Computed values

Calculations on the Al2 S1 Se2(1 1 0) surface [Imm2] (film 10.8 angstroms in thickness) with PET-OMAD-S+D3(BJ) (machine-learned potential) yield a surface energy of 0.7 J/m².
With LDA, we obtain for the (100) surface of SrTe3 [P-421m] (7.8 Å film) an electron affinity of 4.4 eV.
With r²SCAN+rVV10, we obtain for the (101) surface of CaZr4Zn5 [P4/mmm] (9.9 Å film) a density of states within about 0.2 eV of the Fermi level of 0.839 states/eV per atom.
With PET-OMat-S (machine-learned potential), we obtain for Fe2 Hf3 Se4 Ti3 Zr6 [P31m] an elastic Debye temperature of 332.2 K.
With rVV10, we obtain for a nanosheet of Ta₂CrSe₆ (tantalum chromium selenide) [C2/m] (1-layer slab) a calculated band gap of 0.0 eV.
With N12, we obtain for Li₂UBr₆ (lithium uranium bromide) [C2/m] (remark: doubtful: it includes the strain energy of another functional's geometry) an energy of formation of -1.4 eV per atom.
With HSE06, we obtain for Ga₂AlSb₃ (gallium aluminum antimonide) [P31m] a calculated widest gap near the Fermi level of 0.773 eV and a calculated gap between filled and empty levels of 0.773 eV.
Calculations on B substituting for C in Ta2Mo2CN [P-3m1] (1 in 4) with PBEsol yield a substitution energy of 0.4 eV.
With r2SCAN, we obtain for a nanosheet of LiZnCl₃ (lithium zinc chloride) an ionization potential of 8.2 eV.
With r2SCAN, we obtain for a neutral B interstitial in Ti3Ir [Fm-3m] (32-atom cell) a density of states within about 0.4 eV of the Fermi level of 1.263 states/eV per atom.
With r2SCAN, we obtain for an oxygen substitutional on carbon in Zr₃AlC₂ MAX phase (1/12 substitution) a density of states within about 0.4 eV of the Fermi level of 0.280 states/eV per atom.
With LDA, we obtain for Mg₃Au₂In intermetallic [P4/mmm] (remark: doubtful: it includes the strain energy of another functional's geometry) an energy of formation of -0.5 eV per atom.
With rev-vdW-DF2, we obtain for TiTa₄Nb₅ intermetallic [P4/mmm] a density of states within about 0.2 eV of the Fermi level of 1.649 states/eV per atom.
Calculations on a (100) film of BaAg3In (about 8 Å thick) with HSE06 yield a calculated band gap of 0.0 eV.
With MS-PBEl, we obtain for an iron substitutional on rhodium in Hf₂RuRh intermetallic [Fm3̄m] (1/8 substitution) (remark: doubtful: it includes the strain energy of another functional's geometry) a substitution energy of 0.9 eV.
Calculations on a (1 1 0) slab of Ca₂V₂O₇ (calcium vanadium oxide) [C2/m] (film 16.7 angstroms in thickness) with r2SCAN yield a surface energy of 0.6 J/m².
With r2SCAN, we obtain for a neutral Nb-on-Mo antisite (site 1 of 3) in NbMo7 [R-3m] (32-atom cell, Nb-rich) a defect formation energy of -0.4 eV.
Calculations on Ba₄Zn₃F₁₄ (barium zinc fluoride) [P6̄2m] with SevenNet-0+D3(BJ) (machine-learned potential) yield a bulk modulus of 63 GPa.
Calculations on a neutral Cu-on-Se antisite (site 2 of 2) in Cu2ZnSiSSe3 [P1] (40-atom cell, from the pure elements) with HSE06 (remark: doubtful: it includes the strain energy of another functional's geometry) yield a defect formation energy of 3.5 eV.
Calculations on a (1 0 1) slab of SrCa₄Mg intermetallic [P4/mmm] (film 11.6 angstroms in thickness) with HSE06 (remark: doubtful: it includes the strain energy of another functional's geometry) yield a surface energy of 0.5 J/m².
With HSE06, we obtain for a (112̄0) slab of NaLi₂LaP₂ (sodium lithium lanthanum phosphide) [P3̄m1] (film 8.6 angstroms in thickness) a calculated band gap of 1.7 eV.
With r2SCAN, we obtain for a neutral native gallium interstitial in In₃GaAs₄ (indium gallium arsenide) [Pmm2] (32-atom simulation cell) a calculated gap between filled and empty levels of 0.000 eV.
With optB88-vdW, we obtain for a (0001) slab of Co₂Sn₃ intermetallic [P6₃/mmc] (film 6.3 angstroms in thickness) (remark: doubtful: it includes the strain energy of another functional's geometry) a surface energy of 0.8 J/m².
With r²SCAN+rVV10, we obtain for a (1 0 0) slab of Pb₂CdS₃ (lead cadmium sulfide) [Imm2] (film 10.6 angstroms in thickness) an electron affinity of 4.1 eV.